We ran r²SCAN on Mo<sub>3</sub>W<sub>3</sub>Na<sub>2</sub>Se<sub>6</sub> (P-6) and found that its magnetic moment is 0.0 μB/atom. We ran r²SCAN on AgSbSe<sub>2</sub> (R-3m) and found that its magnetic moment is 0.0 μB/atom. When Sn<sub>4</sub>Ru<sub>9</sub>Ti<sub>7</sub> (I-4) is calculated with r²SCAN, the magnetic moment is 0.0 μB/atom. When Ru<sub>3</sub>CeB<sub>2</sub> (P6/mmm) is calculated with r²SCAN, the magnetic moment is 0.0 μB/atom. When As1 Cl1 F4 (Cmcm) is calculated with r2SCAN+D4, the magnetic moment is 0.0 μB/atom. When W<sub>15</sub>V<sub>2</sub>P<sub>3</sub> (Amm2) is calculated with r²SCAN, the magnetic moment is 0.0 μB/atom. We ran PBE+U on Co<sub>2</sub>ZnO<sub>3</sub> (Cc) and found that its magnetic moment is 0.0 μB/atom. When PdMn<sub>2</sub>LiN (P4/mmm) is calculated with r²SCAN, the magnetic moment is 0.0 μB/atom. We ran HSE06 on Cd<sub>3</sub>SeS<sub>2</sub>I<sub>4</sub> (Pm) and found that its magnetic moment is 0.0 μB/atom. When KCuAs (P63/mmc) is calculated with r²SCAN, the magnetic moment is 0.1 μB/atom. We ran PBE on VNa<sub>3</sub>Se<sub>4</sub> (I-43m) and found that its magnetic moment is 0.0 μB/atom. When AgIO3 (P212121) is calculated with r²SCAN, the magnetic moment is 0.0 μB/atom. We ran r²SCAN on BiCaO<sub>2</sub>I (I4mm) and found that its magnetic moment is 0.0 μB/atom. When In<sub>2</sub>AgLiTe<sub>4</sub> (P-42c) is calculated with r²SCAN, the magnetic moment is 0.0 μB/atom. When HB<sub>2</sub>O<sub>2</sub> (I-42d) is calculated with PBE, the magnetic moment is 0.0 μB/atom. When SnGd<sub>2</sub>S<sub>5</sub> (Pbam) is calculated with PBE, the magnetic moment is 0.0 μB/atom.